monoclinic SnInS2Br in No. 11, 2D form, 2-layer-thick film | r2SCAN+rVV10 | cleavage energy: 0.33 J/m²
tetragonal Hf3ZrC4 in No. 123, Ta_Hf (site 1 of 2), substitution level 1/12 | HSE06 hybrid DFT | ΔE_sub: 0.15 eV